DFT results

Sc3RuGa3Ge2 in P31m, neutral Ga-on-Ge antisite, 54-atom cell | r2SCAN | density of states within about 0.4 eV of the Fermi level 0.284 states/eV per atom
TiSi2 in P3212 | rMS-RPBEl | density of states within about 0.4 eV of the Fermi level 0.395 states/eV per atom
In3AsS2 in Immm, neutral H interstitial, 30-atom cell | r2SCAN+SOC | density of states within about 0.4 eV of the Fermi level 0.240 states/eV per atom
yttrium zinc telluride Y$_{6}$ZnTe$_{2}$ in P$\bar{6}$2m, #189, neutral point defect V$_{\mathrm{Y}}$ (11-fold site), 27 atoms per supercell | PBEsol | density of states within about 0.4 eV of the Fermi level 1.099 states/eV per atom
Ge7Si2C3 in Cm, neutral C vacancy (site 3 of 3), 36-atom cell | r2SCAN | density of states within about 0.4 eV of the Fermi level 0.119 states/eV per atom
La-Y-Al compound LaY$_{4}$Al$_{5}$ in P4/mmm, #123, neutral point defect V$_{\mathrm{Y}}$ (site 1 of 2), 40 atoms per supercell | LDA | density of states within about 0.4 eV of the Fermi level 0.599 states/eV per atom
hafnium palladium hydride Hf$_{2}$PdH$_{2}$ in I4/mmm, #139, neutral point defect V$_{\mathrm{H}}$, 25 atoms per supercell | optB88-vdW | density of states within about 0.4 eV of the Fermi level 0.629 states/eV per atom
Mg6RhAg in I4/mmm | PBEsol | density of states within about 0.4 eV of the Fermi level 0.350 states/eV per atom
BiSb$_{2}$Te$_{4}$ in R$\bar{3}$m, #166, neutral point defect V$_{\mathrm{Te}}$ (6-fold site), 28 atoms per supercell | MS1 | density of states within about 0.4 eV of the Fermi level 0.235 states/eV per atom
TiCr2 in Fd-3m, Si substituting for Cr, 1 in 16 | optB86b-vdW | density of states within about 0.4 eV of the Fermi level 0.859 states/eV per atom
platinum nickel phosphide Pt$_{5}$NiP in P4/mmm, #123, point defect Zn$_{\mathrm{Ni}}$, substituted fraction x = 1/4 | PBEsol (remark: doubtful) | density of states within about 0.4 eV of the Fermi level 0.909 states/eV per atom | spin polarisation near the Fermi level -7.84 % | largest spin moment on one atom 0.837 μB
1T-vanadium(IV) selenide, point defect Al$_{\mathrm{V}}$, substituted fraction x = 1/9 | r2SCAN | density of states within about 0.4 eV of the Fermi level 0.501 states/eV per atom | spin polarisation near the Fermi level 65.34 % | net spin moment of the cell 8.153 μB | largest spin moment on one atom 1.379 μB